DFT results

N<sub>4</sub>SbTaZr<sub>2</sub> (space group P-6m2)
functional: DFT (PBEsol)
lowest optical-branch frequency at the BZ center (negative for an imaginary mode): -81.82 cm^-1